PET-OMat-S (machine-learned potential) gives Hf2VCN2 in Cm a cell volume per atom of 11.2 Å^3/atom.